Within DFT (r2SCAN), orthorhombic CdHgZn2S4 (Amm2, orthorhombic) is found to have a volume of 22.4 Å³/atom.

Within DFT (r2SCAN), tetragonal CaNbNO2 (I4cm, tetragonal) is found to have a volume of 12.4 Å³/atom.